At the HSE06 level, neutral V_Sr (site 2 of 2) in Bi3Sr2 (Pnna) (Bi-rich case, periodic cell with 40 atoms) (remark: doubtful: it includes the strain energy of another functional's geometry) shows a formation energy E_f of 0.9 eV.
At the SOGGA level, Sc10BC (C2/m) shows an average DOS within approximately ±0.4 eV of the Fermi level of 1.421 states/eV per atom.
According to SevenNet-l3i5 (machine-learned potential), Cs2PdAuO4 (Amm2) has a lowest ω_opt(Γ) (< 0 if imaginary) of 46.12 cm-1.
According to PBEsol, Ga4InP5 (R3m) has a lowest ω_opt(Γ) (< 0 if imaginary) of 45.72 cm-1.
At the mBEEF level, L21 AlRu2Nb shows an average DOS within approximately ±0.4 eV of the Fermi level of 0.064 states/eV per atom.
According to HSE06, Ba4Sr2N3H3 (C2/m) has a heat of formation of -0.5 eV atom⁻¹.
According to r2SCAN+rVV10, a sheet of Mo2S2SeTe (C2/m) (2-layer-thick film) has a CBM effective mass of 0.60 m_e.
According to PBEsol, Cd_In (next to 3 Bi, 6 In and 3 Sn) in BiSnIn3 (C2/m) (site fraction 1/18) (remark: doubtful) has an average DOS within approximately ±0.4 eV of the Fermi level of 0.457 states/eV per atom.
At the BEEF-vdW level, the (100) InPt2Ca2 surface (C2/c) (4.8 Å thick film) shows an average DOS within approximately ±0.2 eV of the Fermi level of 0.555 states/eV per atom.
At the HSE06 level, Na substituting for Si in CsCl-type RuSi (Pm-3m) (1 in 16) shows a substitution energy E_sub of 2.0 eV.
According to PBEsol, Ga4InZn3Ca2 (P-4m2) (remark: doubtful: it relaxed to a cell whose proportions differ from the given one's by over 8%) has an average DOS within approximately ±0.4 eV of the Fermi level of 0.304 states/eV per atom.
At the PBEsol+SOC level, the (100) Ni4Pd surface (C2/m) (10.8 Å thick film) shows an E_surf of 2.3 J/m².
At the PBEsol level, the (001) surface of Sc5S2 (C2/c) (12.4 Å film) shows a vacuum work function of 3.4 eV.
According to HSE06, IrSc5LuO12 (P1) has a shear modulus (VRH average) of 80.65 GPa, a modulus of elasticity (Hill average) of 209.8 GPa, a largest atomic spin magnetic moment of 1.438 Bohr magnetons, a mixing energy relative to Sc6IrO12 and Lu6IrO12 in the R-3 structure of 3.593 meV/atom, a ν (Hill average) of 0.300 and a speed of sound (longitudinal, polycrystalline) of 6.900 km/s.
According to rMS-RPBEl, the (10-10) surface plane of NaN3 (sodium azide) (R-3m) (8.4 Å thick film) has an E_vac − E_VBM of 4.0 eV.
At the PBEsol level, Fe2CuSrF8 (Cmmm) shows a magnetic moment per atom of 0.8 μB/atom.
At the r2SCAN+D3(BJ) level, neutral V_Ag in AgMg2GeTe4 (I-42m) (vs. pure elements, 32 atoms/cell) shows a formation energy E_f of -0.1 eV.
At the PBEsol level, the (110) Ru3VSi2 surface (P4/mmm) (6.2 Å thick film) shows a vacuum work function of 4.8 eV.
At the PET-OMAD-S (machine-learned potential) level, Pd2Ru2SbAs (P-4m2) shows a bulk modulus B of 175 GPa.
According to r2SCAN+D3(BJ), the (10-10) ZrSc2O surface (P63/mmc) (8.2 Å thick film) has a vacuum work function of 2.9 eV.
At the r2SCAN level, neutral La_Au in Cu4Au2La3 (C2/m) (vs. pure elements, 27 atoms/cell) shows a formation energy E_f of 2.5 eV.
According to mBEEF, Sn_Al (8-fold site) in Al3Pd5 (Pbam) (site fraction 1/12) (remark: doubtful: it includes the strain energy of another functional's geometry) has a substitution energy E_sub of 1.7 eV.
According to HSE06, the (001) surface of TiGeO4 (P21/c) (9.8 Å film) has a calculated direct band gap of 3.636 eV.
According to HISS, neutral V_S (site 3 of 5) in SnHf2S5Te (P3m1) (36 atoms per supercell) has an average DOS within approximately ±0.4 eV of the Fermi level of 0.120 states/eV per atom.
According to PBEsol, the (010) surface of NbPtGe (P21/m) (5.8 Å film) has a vacuum work function of 4.7 eV.
According to BLYP, the (11-20) wurtzite cadmium(II) oxide surface (14.5 Å thick film) has an electron affinity χ of 5.1 eV.
At the PBEsol level, In5Sr (Cmmm) shows an average DOS within approximately ±0.2 eV of the Fermi level of 0.391 states/eV per atom, a shear modulus (VRH average) of 16.26 GPa, a modulus of elasticity (Hill average) of 43.00 GPa, a ν (Hill average) of 0.322, a speed of sound (longitudinal, polycrystalline) of 3.005 km/s and a transverse sound velocity vt of the polycrystalline aggregate of 1.539 km/s.
At the r2SCAN+rVV10+SOC level, the (10-11) surface of RhPt4 (R-3m) (4.8 Å film) shows a calculated band-gap energy of 0.0 eV.
At the MEAM (force field) level, the (001) Pd2Co surface (C2/m) (5.9 Å thick film) shows an E_surf of 1.7 J/m².
According to PBEsol, the (100) surface of InGa4Sb5 (I-4) (14.7 Å film) has a calculated band-gap energy of 0.6 eV.
At the LDA level, InMgPd6 (Cmmm) shows an average DOS within approximately ±0.4 eV of the Fermi level of 0.775 states/eV per atom.
At the r2SCAN level, Ir substituting for Zn in spinel ZnGa2O4 (Fd-3m) (1 in 4) (remark: doubtful) shows a largest atomic spin magnetic moment of 1.796 Bohr magnetons.